## AlGaSc (Pnma)
DFT (r2SCAN) results
plasma frequency: 3.46 eV
rms Fermi velocity: 3.62 ×10⁵ m/s
resistivity times mean free path: 15.9 ×10⁻¹⁶ Ω m²
lowest plasma frequency: 3.12 eV
highest plasma frequency: 3.62 eV
resistivity times mean free path along best axis: 12.8 ×10⁻¹⁶ Ω m²

## V2TaHfGe2 (P4mm)
DFT (r2SCAN) results
states at Fermi level with spin-orbit coupling: 0.36 per eV per atom

## GaIr2Mn4Si (P-4m2)
DFT (r2SCAN) results
formation energy: -0.49 eV/atom

## TiP2S8Cl2 (P21/c)
r2SCAN+rVV10 results
energy above hull: 0.0 meV/atom
cohesive energy: 3.69 eV/atom
density: 2.27 g/cm³